* monoclinic NbSiC₂ (Cm, no. 8): MACE-MPA-0 (machine-learned potential) (remark: doubtful: the cell and its end members may not have kept one structure) mixing enthalpy with respect to P63mc SiC and P63mc NbC 388.3 meV per atom